Simulation summary

formula	symmetry	case	observed	method	remark	EA [eV]
SiS$_{2}$	P4$_{2}$/nmc	isolated sheet, 3 layers	-	rSCAN	-	3.98
La$_{2}$FeAlO$_{6}$	R-3	(11-20) facet, 11.1 Å film	-	r2SCAN	not the ground state	4.11
ordered W$_{0.5}$Mo$_{0.5}$Te$_{2}$	Pmma	isolated sheet, 1 layer	-	r2SCAN	-	3.70
ZnSiPAs	R3m	(11-20) facet, 3.9 Å film	-	PBE	-	4.38
BeZnSnGeP4	I-4	(100) surface, 10.8 Å film	-	revPBE	-	4.58
PbSO$_{3}$	-	isolated sheet	-	PBE	-	2.18
AlN	F-43m	(1 1 0) facet, 7.7 Å film	AlN (wurtzite, P63mc): electron affinity = 1.9 eV (298 K)	HSE06@PBE	-	2.86
wurtzite SiGe	P63mc	(10-10) surface, 16.9 Å film, hydrogen-capped	-	optB88-vdW	-	3.77
Ga$_{2}$AlNP$_{2}$	Imm2	(1 0 0) facet, 5.4 Å film	-	PW91	-	4.70
InScO$_{3}$	R3c	(11-20) facet, 5.4 Å film	-	r2SCAN	-	3.50
Al$_{3}$As$_{2}$Sb	Imm2	(1 0 0) facet, 4.1 Å film	-	HSE06@PBE	-	3.38
LiBeAs	P4/nmm	(001) surface, 6.1 Å film	-	vdW-DF-C09	-	1.74
SnHfO$_{3}$	R-3	isolated sheet, 1 layer	-	HSE06@PBE	-	1.54
wurtzite ZnS	P6$_{3}$mc	(11-20) facet, 5.8 Å film	ZnS (cubic, F-43m): electron affinity = 3.9 eV (298 K)	HSE06@PBE	-	3.23
InBNP	P3m1	(11-20) surface, 6.8 Å film	-	r2SCAN	-	4.18
Ge$_{2}$SbInS$_{5}$	P3m1	isolated sheet, 2 layers	-	HSE06@PBE	doubtful	4.57